## L12 Pd$_{3}$V, Pt substituting for Pd, 1 out of 24
PBEsol results
remark: doubtful
total spin moment per cell: 9.53 μ_B

## Ir$_{3}$Ru$_{3}$W$_{2}$ (P$\bar{6}$m2)
r2SCAN results
N(E) within ~0.4 eV of E$_{F}$: 0.516 states/eV per atom

## WHfSi (Pnma), neutral W vacancy, 24-atom host supercell
PBEsol results
N(E) within ~0.4 eV of E$_{F}$: 0.378 states/eV per atom

## UPdGa (P-62m), (10-10) surface, 5.9 Å film
PBEsol results
total magnetic moment per atom: 0.9 μ_B/atom